DFT results

With r2SCAN on HSE06 geometries, we obtain for the H-Ge pair (H(i)–Ge(Y)) in cubic yttrium(III) oxide (Ia-3) (charge +1, spin 1/2, on the Y site with 6 O at a mean 2.28 Å, about C1 symmetry, nucleus: O with 1 Ge at 1.82 Å and 3 Y at 2.32 to 2.47 Å, 1.82 Å from the atom with the most spin) (remark: this charge is never the stable one; in a test radical the isotropic part was over 25% off the all-electron value) an isotropic ¹⁷O hyperfine coupling a of -43.7 MHz and an axial ¹⁷O hyperfine coupling b (A∥ = a + 2b) of -14.3 MHz.